Computed values

a regular Si-O bond near the interface of HfSiO4 on Si(001), 0.1 Å into the Si from interface 1, the upper (001) face of Si against HfSiO4, total charge 0, reaction: Si-O + HF → Si-F + H-O / r2SCAN+rVV10 (remark: one path at one site in one model; not checked against measurements) / energy of the initial state with respect to the neutral site plus free HF -0.56 eV / relative energy of the transition state (zero: separated neutral site and HF gas molecule) 1.05 eV
regular Si–O bond in the interfacial region of SiO2 on Si(001), 0.7 Å into the amorphous SiO2 from interface 1, total charge 0, reaction: among the atoms of Si-O + HF, a step that breaks F-H and forms Si-F and O-H / r2SCAN (remark: one path at one site in one model; the reactants have a lower arrangement; not checked against measurements) / energy of the initial state with respect to the neutral site plus free HF -0.05 eV
normal As-As bond close to the interface between Al2O3 and the As-terminated In0.5Ga0.5As(001) surface, 1.2 Å into the In0.5Ga0.5As from interface 2, the lower As-terminated (001) face of In0.5Ga0.5As against Al2O3, total charge 0, reaction: among the atoms of As-As + HF, a step that breaks As-H, As-As and Al-F and forms As-As, As-H, Al-O, Al-F, O-Al and Al-F / RPBE (remark: one path at one site in one model; not checked against measurements) / energy of the initial state with respect to the neutral site plus free HF -0.22 eV / relative energy of the final state (zero: separated neutral site and HF gas molecule) -1.03 eV
missing O atom near the interface of a GeO2 film on Ge(001), 1.9 Å into the amorphous GeO2 from interface 1, total charge 0, reaction: Ge-Ge + HF → Ge-F + H-Ge / r2SCAN (remark: one path at one site in one model; an end point may not be fully relaxed; not checked against measurements) / energy of the initial state with respect to the neutral site plus free HF -0.35 eV / relative energy of the transition state (zero: separated neutral site and HF gas molecule) 1.42 eV
O vacancy near the o-Hf0.5Zr0.5O2(100)/a-SiO2 interface, 1.8 Å into the amorphous SiO2 from interface 1, total charge 0, reaction: Si-Si + HF → Si-F + H-Si / r2SCAN (remark: one path at one site in one model; an end point may not be fully relaxed; may include a change elsewhere in the stack; not checked against measurements) / energy of the initial state with respect to the neutral site plus free HF -0.49 eV / relative energy of the transition state (zero: separated neutral site and HF gas molecule) 1.14 eV